PET-OMat-S (machine-learned potential) run on copper silver sulfide (AgCuS) [Cmcm] finished: formation energy from the elements = -0.1 eV per atom